HSE06 ΔSCF on r2SCAN+rVV10 geometries predicts that a Hf atom (bonded to 12 C) of intact adsorbed HfCp2Me2 on HfO2(-111) (monoclinic, hydroxylated, 2.3 terminal OH nm⁻² + 2.3 bridging OH nm⁻²) (adsorbed at a surface density of 0.76 × 10¹⁴ per cm²) (remark: not checked against measurements; less sure for a transition metal in a compound) has a core-level Hf 4f7/2 binding-energy shift (relative to Hf bonded to 12 C in gaseous HfCp2Me2) of 0.07 eV.